DFT results

formula; symmetry; system; method; remark; result; expt.
C4H4N8O2; P21/c; at p = 4.5 GPa; r²SCAN+D3(BJ); -; frequency of the lowest Γ-point optical mode (negative values denote imaginary frequencies) 73.43 1/cm; -
TiN; Pm-3m; -; DFT-PBEsol; -; theoretical band gap 0.0 eV; TiN (rock-salt (B1), Fm-3m): band gap = 0 eV (a metal, no gap)
MgVF6; C2/m; +1% equibiaxial strain in (100); HISS; -; largest atomic spin magnetic moment 0.833 μB; -
C6Cl2N2S4; P21/c; +2.4% equibiaxial strain in (001); HSE06+D3; doubtful; electron effective mass 1.90 m_0; -